Calculated properties

Within HSE06 hybrid DFT, the half-Heusler LiCdAs (110) surface (F-43m) (8.9 Å thick layer) is found to have a theoretical Eg (direct) of 1.185 eV.
Within GGA-PBE, the Cd2ZnTe3 (100) surface (I-4m2) (6.9 Å thick layer) is found to have a conduction band minimum below the vacuum level of 3.77 eV.
Within PET-MAD-S 1.6 (machine-learned potential), CsRbPdCl6 (F-43m) is found to have a bulk elastic modulus of 12 GPa.
Neutral Li_i in HfGeO4 (Cmmm) (24-atom simulation cell) was studied in DFT-LDA, where its theoretical largest gap near EF equals 1.543 eV and its theoretical occupied-unoccupied gap equals 0.000 eV.